{"formula": "Y2AlSi3", "sg": "Fmmm, #69", "xc": "DFT (r2SCAN)", "450 nm reflectance [%]": 55, "550 nm reflectance [%]": 64, "633 nm reflectance [%]": 65, "650 nm reflectance [%]": 64}
{"formula": "La2NiAg", "sg": "P2_1/m, #11", "xc": "DFT (r2SCAN)", "450 nm reflectance [%]": 52, "550 nm reflectance [%]": 57, "633 nm reflectance [%]": 58, "650 nm reflectance [%]": 58}
{"formula": "MgGa5", "sg": "C2/m, #12", "xc": "DFT (r2SCAN)", "450 nm reflectance [%]": 87, "550 nm reflectance [%]": 88, "633 nm reflectance [%]": 86, "650 nm reflectance [%]": 86}
{"formula": "LaCu11Ga", "sg": "C2/m, #12", "xc": "DFT (r2SCAN)", "450 nm reflectance [%]": 55, "550 nm reflectance [%]": 60, "633 nm reflectance [%]": 71, "650 nm reflectance [%]": 71}